Q: What does HSE06 give for vanadium at the cadmium position (site 1 of 3) in Mg3Cd3Se2Te4 in P3m1 (1 out of 9)?
A: The calculated widest gap near the Fermi level is 1.749 eV, the calculated gap between filled and empty levels is 1.749 eV, the net spin moment of the cell is 3 μB and the largest spin moment on one atom is 2.597 μB.

Task: estimate the r²SCAN+D3(BJ)-ATM result for HfTi4C2N3 in I4mm.
Answer: density of states within about 0.2 eV of the Fermi level 0.332 states/eV per atom

Task: estimate the HSE06 result for tungsten at the yttrium position in zircon-type yttrium orthovanadate (1 out of 6).
Answer: calculated widest gap near the Fermi level 2.571 eV and calculated gap between filled and empty levels 0.000 eV
In experiments on undoped YVO4 (I41/amd), the optical gap is 4.0 eV (absorption edge, approximate).

Q: What does rev-vdW-DF2 give for a 2D form of β-H2CoO2 (4-layer)?
A: The work function is 2.25 eV.

Task: estimate the LDA result for the (1 1 0) facet of TiVAl2 in P4/mmm (film 7.7 angstroms in thickness) (remark: doubtful: it includes the strain energy of another functional's geometry).
Answer: surface energy 2.08 J/m2

Task: estimate the SevenNet-l3i5 (machine-learned potential) result for In substituting for Zn in MnNi6Zn in P4/mmm (1 in 4).
Answer: substitution energy 0.25 eV

Q: What does PBEsol give for silicon at the phosphorus position (site 2 of 4) in Ga6AlP4As3 in Imm2 (1 out of 8)?
A: The substitution energy is 1.58 eV.

Q: What does r²SCAN give for a neutral platinum monovacancy (site 5 of 5) in NbMnPt14 in P4/mmm (vs. pure elements, 32 atoms/cell)?
A: The formation energy is 1.35 eV.

Task: estimate the SevenNet-0 (machine-learned potential) result for Ru5Ni3 in P-6m2.
Answer: formation energy 0.13 eV/atom

Q: What does LDA give for Ru4IrCo9 in P3m1?
A: The density of states within about 0.4 eV of the Fermi level is 1.190 states/eV per atom, the spin polarisation near the Fermi level is -7.51 % and the largest spin moment on one atom is 1.535 μB.

Task: estimate the LDA result for the (11-20) facet of MgScCu2Ga2 in P-3m1 (film 8.5 angstroms in thickness) (remark: doubtful: it includes the strain energy of another functional's geometry).
Answer: surface energy 1.55 J/m2

Q: What does PBEsol give for copper at the calcium position in Sr4CaO5 in I4/m (1 out of 4)?
A: The substitution energy is 6.12 eV.

Q: What does PET-OMAD-S+D3(BJ) (machine-learned potential) give for Ba2YTaO6 in I4/m?
A: The volume is 14.6 Å³/atom.

Q: What does r²SCAN give for iron at the manganese position in TiMoMn4 in F-43m (1 out of 16)?
A: The substitution energy is 0.19 eV.

Task: estimate the HSE06 result for the (100) surface of ScBiO3 in Pnma (5.8 Å film).
Answer: calculated smallest direct gap 3.773 eV

Q: What does r²SCAN give for a neutral zirconium monovacancy (site 2 of 2) in Zr4AuSnC2 in P-6m2 (supercell size: 32 atoms)?
A: The density of states within about 0.4 eV of the Fermi level is 0.470 states/eV per atom.

Task: estimate the vdW-DF2 result for a neutral zinc monovacancy in Zn2CdTe3 in Cmc21 (vs. pure elements, 36 atoms/cell) (remark: doubtful: it includes the strain energy of another functional's geometry).
Answer: formation energy 1.52 eV

Q: What does r²SCAN give for a neutral gold monovacancy in AuCu2SiS4 in I-42m (vs. pure elements, 32 atoms/cell)?
A: The formation energy is 0.21 eV.

Q: What does PBEsol give for the (100) surface of SmRhO3 in Pnma (8.6 Å film)?
A: The magnetic moment is 1.00 μB/atom.

Task: estimate the PBEsol result for a (001)-oriented slab of Ba2CuP2O8 (thickness t ≈ 13 Å) (remark: not the ground state).
Answer: lattice constant a 5.133 Å, lattice constant b 12.10 Å, mean distance to the nearest neighbour 1.736 Å and height between the outermost atoms 11.04 Å

Task: estimate the r²SCAN result for TiNbFe4 in F-43m (remark: doubtful).
Answer: density of states within about 0.4 eV of the Fermi level 0.925 states/eV per atom, spin polarisation near the Fermi level 2.91 % and largest spin moment on one atom 2.464 μB

Task: estimate the PBEsol result for BaIrPdIn2 in P4/nmm.
Answer: density of states within about 0.2 eV of the Fermi level 0.546 states/eV per atom

Task: estimate the BEEF-vdW result for VRuIrGa in F-43m (remark: doubtful: it includes the strain energy of another functional's geometry).
Answer: formation energy -0.42 eV/atom

Q: What does N12 give for Mg3Cd3Hg9P2Te13 in Cm (dopants close together) (remark: doubtful: it includes the strain energy of another functional's geometry)?
A: The interaction energy of the pair (negative for attraction) is -0.129 eV.

Q: What does PBEsol give for AgZnPS3O in P1?
A: The formation energy is -0.69 eV/atom.

Task: estimate the r²SCAN+SOC result for MAX-phase Ti2GaN.
Answer: density of states within about 0.4 eV of the Fermi level 0.416 states/eV per atom

Task: estimate the vdW-DF3-opt1 result for the (0 1 0) facet of Pt2Au2Cu3 in P-1 (film 10.7 angstroms in thickness).
Answer: density of states within about 0.2 eV of the Fermi level 0.451 states/eV per atom

Task: estimate the vdW-DF3-opt2 result for Zn2Ga3Al3 in Immm (remark: doubtful: it includes the strain energy of another functional's geometry).
Answer: formation energy 0.05 eV/atom

Q: What does PBEsol give for face-centered cubic gold?
A: The lattice constant a is 4.082 Å.
In the lab, it shows a = 4.08 Å (fcc).

Task: estimate the r²SCAN+SOC result for HfW2TiSi4 in Pm.
Answer: density of states within about 0.4 eV of the Fermi level 0.390 states/eV per atom

Task: estimate the PBEsol result for the (11-20) surface of BaPtAl2 in R3m (8.7 Å film) (remark: doubtful).
Answer: density of states within about 0.2 eV of the Fermi level 0.613 states/eV per atom

Q: What does PBEsol give for a neutral oxygen monovacancy in CsCO3 in R-3c (supercell size: 40 atoms) (remark: doubtful)?
A: The net spin moment of the cell is 6 μB.